DFT results

When KIr4As3 (P4/mmm) is calculated with r²SCAN, the mass density is 11.18 g/cc, the E_compound − E_competing phases is 150 meV/atom, the crystal binding energy relative to isolated atoms is 5.04 eV atom⁻¹ and the total DOS at the Fermi energy is 0.55 per eV per atom.
When PaPtSn (P-62m) is calculated with r²SCAN, the mass density is 13.47 g/cc, the crystal binding energy relative to isolated atoms is 5.86 eV atom⁻¹ and the total DOS at the Fermi energy is 0.709 per eV per atom.
When Bi8B27O36F9 (P1) is calculated with r²SCAN+rVV10, the mass density is 4.22 g/cc, the E_compound − E_competing phases is 50 meV/atom and the crystal binding energy relative to isolated atoms is 6.10 eV atom⁻¹.
We ran r²SCAN on EuTcB4 (Cmmm) and found that its mass density is 7.63 g/cc, its E_compound − E_competing phases is -24 meV/atom, its crystal binding energy relative to isolated atoms is 6.03 eV atom⁻¹ and its total DOS at the Fermi energy is 0.41 per eV per atom.